DFT results

crystal; system; method; remark; isotropic hyperfine constant a(²⁹Si) [MHz]; anisotropic part b of the silicon-29 hyperfine interaction (where A∥ = a + 2b) [MHz]
Si-I; Re interstitial (Re_i), charge 0, spin 1/2, about D2 symmetry, nucleus: Si with 4 Si at 2.35 to 2.36 Å, 4.5 Å from the atom with the most spin, mean of 4 alike, the higher in isotropic coupling's size of 2 such; DD-PBE0 on HSE06 geometries; "sensitive to the k-mesh; the isotropic part lacks core polarization"; -22.7; -0.61